compound; symmetry; method; remark; hole effective mass (harmonic mean over directions) [mₑ]
orthorhombic YTaO4; Pmn21; DFT-PBE; doubtful; 4.582